Calculated properties

Formula, System, Method, Remark, Optical effective mass of the undoped host in the rigid-band approximation at the same electron concentration [m_e], Unscreened free-carrier plasma energy from rigid filling of the undoped host's conduction bands to the same electron concentration [eV]
anatase TiO₂ (I41/amd) with Ta/(Ta+Ti) = 6.25% (1.8×10²¹ cm⁻³), "periodic dopants in charge state q = 0, undoped lattice parameters from r2SCAN, w/o SOC", TASK on r²SCAN geometries, the same calculation in HSE06 missed its lab check, 1.13, 1.50